DFT results

[ωB97X-D3(BJ)] gaseous WCl5(PMe3), name: pentachloro(trimethylphosphine)tungsten: θ_max(Cl–W–P) = 170 °